| Crystal | Functional | Remark | Result |
|---|---|---|---|
| Al2O3/Ni3Cd interface | r²SCAN | a learned potential made the glass | separated-electrode WF 4.006 eV; unrelaxed work of separation 0.914 J/m2 |
| HfSiO4/Cu interface | r²SCAN | a learned potential made the glass | separated-electrode WF 4.282 eV; unrelaxed work of separation 0.787 J/m2 |
| ZrO2/crystalline Zr3HfC4 interface, interfacial oxygen 7 nm⁻² | r²SCAN | a learned potential made the glass | separated-electrode WF 4.979 eV |
| ZrO2/crystalline W interface, interfacial oxygen 2 nm⁻² | r²SCAN | a learned potential made the glass | separated-electrode WF 5.009 eV; unrelaxed work of separation 3.995 J/m2 |
| ZrO2/crystalline MoN interface | r²SCAN | a learned potential made the glass | separated-electrode WF 4.930 eV; unrelaxed work of separation 2.594 J/m2 |
| crystalline Ir on amorphous HfO2 | r²SCAN | a learned potential made the glass | separated-electrode WF 5.531 eV; unrelaxed work of separation 1.379 J/m2 |
| Al2O3/La3Si interface | r²SCAN | a learned potential made the glass | separated-electrode WF 2.624 eV |
| Al2O3/largely disordered Y3Ir interface, interfacial oxygen 2 nm⁻² | r²SCAN | a learned potential made the glass | separated-electrode WF 3.044 eV; unrelaxed work of separation 3.102 J/m2 |
| crystalline Ta3VC4 on amorphous ZrO2 | r²SCAN | a learned potential made the glass | separated-electrode WF 3.619 eV; unrelaxed work of separation 1.903 J/m2 |
| Al2O3/Tl3Co interface | r²SCAN | a learned potential made the glass | separated-electrode WF 3.470 eV; unrelaxed work of separation 0.338 J/m2 |
| ZrO2/largely disordered Ni3Zr interface, interfacial oxygen 7 nm⁻² | r²SCAN | a learned potential made the glass | separated-electrode WF 4.184 eV |
| HfO2/crystalline Pt3Al interface, interfacial oxygen 7 nm⁻² | r²SCAN | a learned potential made the glass | separated-electrode WF 5.635 eV; unrelaxed work of separation 3.263 J/m2 |
| largely disordered Pt3Sr on amorphous Al2O3 with 7 O/nm² between them | r²SCAN | a learned potential made the glass | separated-electrode WF 2.594 eV |
| Al2O3/crystalline Ir3Be interface | r²SCAN | a learned potential made the glass | separated-electrode WF 5.033 eV; unrelaxed work of separation 2.001 J/m2 |
| ZrO2/crystalline Mo interface | r²SCAN | a learned potential made the glass | separated-electrode WF 4.639 eV; unrelaxed work of separation 2.387 J/m2 |
| ZrO2/crystalline Ta3Hf interface, interfacial oxygen 2 nm⁻² | r²SCAN | a learned potential made the glass | separated-electrode WF 4.475 eV; unrelaxed work of separation 3.810 J/m2 |